Ta3V2C5 (I4/mmm), (110) surface, 4.3 Å film
functional: r2SCAN
computed bandgap energy: 0.0 eV

Lu2O2Se (P63/mmc, no. 194), (11-20) surface plane, 7.4 Å thick layer
functional: HSE06
computed bandgap energy: 3.2 eV

BaPdO3 (P63mc, no. 186), (10-10) surface plane, 19.6 Å thick layer
functional: HISS
computed bandgap energy: 4.1 eV

Ti2ZrMoSe8 (C2/m, no. 12)
functional: HSE06
computed bandgap energy: 0.0 eV